DFT results

Crystal, Case, Functional, Remark, "Core-level Hf 4f7/2 binding energy (from the vacuum level of the adsorbate-free surface, calibrated to one measured line) [eV]"
pristine monoclinic HfO2(001), "surface Hf atom (bonded to 5 O, and to As of the adsorbate; 0.9 Å below the adsorbate-free surface's top heavy atom) beside intact adsorbed AsH3, adsorption density 0.95 nm⁻²", r²SCAN ΔSCF on r²SCAN+rVV10 geometries, "its lab check passed, but had no case like this; the surface is metastable, as it has a lower form; its calibration, in a metal, may not carry over; less sure for a transition metal in a compound", 22.08